Simulation summary

At the HSE06-D3(BJ)//r2SCAN+rVV10 level, the reaction SiH2* → Si* + H2(g) (elimination from an adsorbed fragment; the group's H leaves with one of its own H atoms) bridging the two atoms of one dimer (Ge and Ge) on otherwise unpassivated Si(001)-(2×1) with Ge in the topmost layer (2.36 nm² supercell) (remark: not checked against measurements; a higher saddle may lie on the way) shows an E_a of 1.79 eV and a reverse barrier from the adsorbed products of 0.33 eV.